DFT results

In2Ga3As5 in Imm2 (+1% isotropic strain within the (001) plane) was studied in DFT-PBEsol, where its volume per atom equals 25 Å3/atom.
Within DFT-r2SCAN, Sc5IrIn4 in P4/mmm (+1% isotropic strain within the (001) plane) is found to have a volume per atom of 21 Å3/atom.
Y2CuGe6 in Amm2 was studied in DFT-PBEsol, where its volume per atom equals 19 Å3/atom.
Rb3SbBr6 in Fm-3m was studied in DFT-PBEsol, where its volume per atom equals 42 Å3/atom.